{"compound": "TiN (100), bare", "system": "MoO2Cl2 adsorbed on a full inhibitor layer of p-toluidine (bound by toluidine → C7H8N* + ½ H2; 5.6 per nm²), less one molecule per cell,, 1.78 nm² surface unit cell", "method": "r2SCAN+rVV10", "remark": "not checked against measurements; it binds more strongly between the inhibitors", "ΔE_ads for the molecularly adsorbed state (negative = stable) [eV]": -0.58}